Computed values

According to DFT-PBEsol, PdNiGa [P4/nmm, No. 129] has a DOS within ~0.2 eV of EF of 0.553 states/eV per atom, a polycrystalline shear modulus in the Voigt-Reuss-Hill approximation of 34.86 GPa, a Young's modulus (Voigt–Reuss–Hill average) of 98.17 GPa, a C11 of 192.9 GPa, a C12 of 180.4 GPa and a C13 of 149.5 GPa.
According to TPSS, Sc2NbZn [P4/mmm, No. 123] has a DOS within ~0.2 eV of EF of 0.859 states/eV per atom and a mean Fermi speed of 3.007 10⁵ m/s.